Calculated properties

NaCl-type SSn; HSE06; theoretical band gap 0.00 eV [measured: SSn (Pnma): band gap 1.1 eV]
F8HgLi2Zr [I-4, tetragonal]; HSE06; theoretical band gap 6.12 eV
AuCsO2 [Cmcm, orthorhombic]; HSE06; theoretical band gap 3.32 eV
Ag2Cl8PbPu [P-1, triclinic]; r²SCAN+U; theoretical band gap 0.34 eV
Cl6NaTl2V [C2/m, monoclinic]; r²SCAN+U+rVV10; theoretical band gap 1.52 eV
Ag4F8Fe [C2/m, monoclinic]; HSE06; theoretical band gap 0.00 eV
Co5PtTi6 [Immm, orthorhombic]; r²SCAN; theoretical band gap 0.00 eV
Br6NdU [Amm2, orthorhombic]; HSE06 (remark: 4f levels left out); theoretical band gap 1.76 eV
Ni2O15P5 [P2/c, monoclinic]; r²SCAN+U; theoretical band gap 0.00 eV
Ce3Rb4Se8U [R-3m, rhombohedral]; HSE06; theoretical band gap 1.20 eV
IrPtRh [P4/nmm, tetragonal]; HSE06; theoretical band gap 0.00 eV
Ca2FeO6Rh [P2_1/c, monoclinic]; HSE06; theoretical band gap 1.15 eV